formula & case & functional & remark & result \\
\hline
an isolated pair of neutral Fe and Zr atoms & lowest electronic state found, head-on collision, by centre-of-mass energy & scalar-relativistic Hartree-Fock & not checked against measurements & classical turning point at 10 eV 1.560 angstrom; classical turning point at 30 eV 1.259 angstrom; classical turning point at 100 eV 1.003 angstrom; classical turning point at 300 eV 0.797 angstrom; classical turning point at 1000 eV 0.591 angstrom; classical turning point at 3000 eV 0.4104 angstrom \\
single Sr atom on freestanding 1H-TaS$_{2}$ monolayer with an S divacancy formed by removing the top and bottom S atoms of one column & - & r²SCAN+rVV10 on rev-vdW-DF2 geometries & not checked against measurements; noisy, as this method makes the sheet falsely magnetic & permeation barrier across the sheet, referenced to the landing site 3.98 eV \\
surface-hydroxylated m-HfO$_{2}$($\bar{1}$11) (2.3 OH_t and 2.3 OH_br per nm²) & Hf atom (in C12H14Hf; bonded to 10 C, and to 2 O of the surface) of the adsorbed product of the step O-H* + O-Hf(MeCp)2(OMe)* → (O)2Hf(MeCp)2* + MeOH (earlier: Hf(MeCp)2Me(OMe) binds at O-H and loses Me as CH4), coverage 0.76 per nm² & HSE06 ΔSCF on r²SCAN+rVV10 geometries & not checked against measurements; the product may have lower forms; less sure for a transition metal in a compound & core-level Hf 4f7/2 binding-energy shift (relative to Hf bonded to O and 11 C in gaseous Hf(MeCp)2Me(OMe)) 0.52 eV \\
HO$_{2}$-adsorbed hydroxylated α-Al$_{2}$O$_{3}$ (0001) surface, 15.3 bridging OH groups/nm² & coverage 0.73 per nm², intact & r²SCAN+rVV10 & not checked against measurements & E$_{ad}$ (negative values indicate attraction to the surface) -0.98 eV \\
amorphous InGaZnO4 of low density (5.53 g/cm³) & O atom (bonded to 3 In and 1 Zn at 2.04 to 2.55 Å), defect-free, quenched sample 8 & DFT (r2SCAN) & such values missed their lab check; a learned potential made the glass & ¹⁷O quadrupole coupling constant (C_Q) 2.62 MHz; asymmetry η$_{Q}$ of the quadrupole coupling tensor 0.45 \\
isolated neutral Sc–Fe diatomic system & lowest electronic state found, spin-unrestricted & scalar-relativistic r²SCAN & - & net number of unpaired electrons at 0.6 Å 1; net number of unpaired electrons at 0.7 Å 1; net number of unpaired electrons at 0.8 Å 1; net number of unpaired electrons at 0.9 Å 1; net number of unpaired electrons at 1 Å 1; net number of unpaired electrons at 1.1 Å 1 \\
gas-phase dissociative electron attachment e⁻ + Si2 → Si⁻ + Si & parent molecule: disilicon & CCSD(T)//ωB97X-D3(BJ) & not checked against measurements & minimum energy thermochemically required for the reaction at 0 K 1.81 eV \\
individual Cu adatom on Cu(100) with a 25% monolayer coverage of N & - & transition-state theory on PBEsol with r²SCAN+rVV10's prefactor & not checked against measurements; the added element's arrangement is assumed & jump rate per path along the easiest diffusion direction at 25 °C 0.15 s⁻¹; jump rate per path along the easiest diffusion direction at 100 °C 77 s⁻¹; jump rate per path along the easiest diffusion direction at 250 °C 93000 s⁻¹; jump rate per path along the easiest diffusion direction at 400 °C 4.7e+06 s⁻¹ \\